First-principles data

BaPd2InSn (P4/nmm); DFT (r2SCAN); formation energy: -0.72 eV per atom
Sc2Sn (P6_3/mmc); DFT (r2SCAN); formation energy: -0.64 eV per atom
Na3PaPu2Se6 (C2/m); r2SCAN+rVV10; formation energy: -1.70 eV per atom
CsSrVI6 (C2); r2SCAN+U+rVV10; formation energy: -1.24 eV per atom
C13H8BrN3O (P-1); r2SCAN+rVV10; formation energy: 0.05 eV per atom
La2MgZn (P4/mmm); DFT (r2SCAN); formation energy: -0.23 eV per atom
Nd2NCl3 (Pbcn); DFT (r2SCAN); formation energy: -2.43 eV per atom
Ba2Au4Ge3Si (P-4m2); DFT (r2SCAN); formation energy: -0.51 eV per atom
MnNb3Te6 (P6_322); r2SCAN+rVV10; formation energy: -0.56 eV per atom
Fr2KBiF6 (Fm-3m); DFT (r2SCAN); formation energy: -2.83 eV per atom
V2OF5 (P1); r2SCAN+U; formation energy: -3.04 eV per atom
Ti4Mn3Rh (Pmmm); DFT (r2SCAN); formation energy: -0.34 eV per atom
CaY2AgAu2Al3 (Amm2); DFT (r2SCAN); formation energy: -0.67 eV per atom
C16H13Cl3N2O3S (P-1); r2SCAN+rVV10; formation energy: -0.21 eV per atom
HfNb2Co9 (R-3m); DFT (r2SCAN); formation energy: -0.07 eV per atom
Ru2Pt (I4/mmm); DFT (r2SCAN); formation energy: -0.02 eV per atom
AgAu4Ge (Amm2); DFT (r2SCAN); formation energy: 0.06 eV per atom
Ca2H2Te (I4/mmm); DFT (r2SCAN); formation energy: -1.15 eV per atom
BiTiNbO6 (P-31c); DFT (r2SCAN); formation energy: -2.62 eV per atom
Y2Au3Ga4Al (P-4m2); DFT (r2SCAN); formation energy: -0.67 eV per atom
CoNi (Cm); DFT (r2SCAN); formation energy: 0.00 eV per atom
C17H10Br2F2N6 (P2_1/m); r2SCAN+rVV10; formation energy: -0.02 eV per atom
Sr2Y3Te6 (C2/m); r2SCAN+rVV10; formation energy: -1.80 eV per atom
Tl3AgMn2Se6 (C2/m); DFT (r2SCAN); formation energy: -0.50 eV per atom